| Crystal | Symmetry | Case | measured | Functional | Remark | Vacuum work function [eV] |
|---|---|---|---|---|---|---|
| Sb₂POCl(100) | P4/nmm, tetragonal | film thickness 5.8 Å | - | PBE | - | 4.28 |
| SnVS₄ | C2/m, monoclinic | two-dimensional (2D) nanosheet, 1 ML | - | r2SCAN+D3(BJ) | - | 6.39 |
| Hg₂Sr₃(100) | P4/mbm, tetragonal | film thickness 9.1 Å | - | PBE | - | 2.80 |
| CoGa3 | P42/mnm | (100) surface, 12.5 Å film | - | LDA | - | 4.54 |
| HfTiN | Cmmm | (010) surface, 11.2 Å film | - | PBEsol | - | 3.64 |
| ordered Hf₀.₅Ti₀.₅Si(010) | Pmc2₁, orthorhombic | film thickness 10.3 Å | - | PBE | - | 3.93 |
| tantalum disulfide | - | S-site Se in a sheet, 1-in-24 replacement | - | rev-vdW-DF2 | doubtful | 5.28 |
| HfSn2STe3Se2 | - | sheet | - | HSE06 | doubtful: this k-mesh is coarse for a metal | 4.91 |
| NiRe₃ | - | (0001)-oriented slab, t ≈ 9 Å, outermost Ni atoms replaced with Pt | - | revPBE | - | 5.25 |
| cadmium(001) | I4/mmm, tetragonal | film thickness 10.1 Å | Cd (hcp, P63/mmc): work function = 4.2 eV | LDA | - | 4.27 |
| Sr2Pt2Cd | Immm | (100) surface, 6.8 Å film | - | LDA | - | 3.43 |
| Rh₃W(0001) | P6₃/mmc, hexagonal | film thickness 8.7 Å | - | BLYP | - | 4.92 |
| BiSb₃S₃Te₃ | - | Sb-site Sn (site 2 of 3) in a sheet, 1-in-6 replacement | - | r2SCAN | doubtful | 5.04 |
| B2 ruthenium aluminide(110) | - | film thickness 8.5 Å | - | r2SCAN+D3(BJ)+SOC | - | 4.74 |
| VTi₅N₆(100) | C2/m, monoclinic | film thickness 18.8 Å | - | LDA | - | 3.40 |
| δ-titanium hydride(111) | - | film thickness 23.0 Å | - | PBEsol | - | 4.24 |
| Hf₂CO(101̄0) | R3̄m, rhombohedral | film thickness 3.7 Å | - | PBEsol | - | 3.77 |
| indium monotelluride | - | (110)-oriented slab, t ≈ 13 Å, outermost In atoms replaced with Ga | - | LDA | - | 4.74 |
| MoTiN₂(112̄0) | P6̄m2, hexagonal | film thickness 8.5 Å | - | PBEsol | - | 4.10 |
| AlCuCoMn(110) | P4mm, tetragonal | film thickness 8.3 Å | - | PBE | not the ground state | 4.58 |
| lautite (CuAsS) | Pnma, orthorhombic | (001) face, film thickness 10.9 Å | - | r2SCAN | - | 5.01 |
| PdCoGe₂(001) | P2₁, monoclinic | film thickness 9.7 Å | - | LDA | - | 4.66 |
| tantalum carbide(112̄0) | P6₃mc, hexagonal | film thickness 5.1 Å | TaC (Fm-3m): work function = 3.8 eV | PBEsol | - | 3.94 |
| ordered BiSbSe₀.₅Te₂.₅ | - | Te-site As (next to 1 Bi and 2 Sb) in a sheet, doped with 10% arsenic | - | r2SCAN | - | 5.35 |
| PtCo₂Fe(010) | C2/m, monoclinic | film thickness 7.7 Å | - | LDA | - | 4.88 |
| Co | Fd-3m | (111) surface, 9.4 Å film | Co (P63/mmc): work function = 4.92 eV | r2SCAN+rVV10 | - | 5.02 |
| WTa(010) | Cmmm, orthorhombic | film thickness 6.9 Å | - | PBE | - | 4.81 |
| Bi₂Sn₂Ni₃(110) | C2/m, monoclinic | film thickness 11.6 Å | - | r2SCAN | - | 4.38 |
| MnCoPdNi | Pmm2 | (110) surface, 6.5 Å film | - | PBE | - | 4.69 |
| FeNi(112̄0) | P6̄m2, hexagonal | film thickness 6.2 Å | - | RPBE | - | 3.74 |
| WSiC2 | P63mc | (11-20) surface, 4.6 Å film | - | PBEsol | - | 4.74 |
| PtTiSi₂(100) | Pmn2₁, orthorhombic | film thickness 4.0 Å | - | PBEsol | - | 4.68 |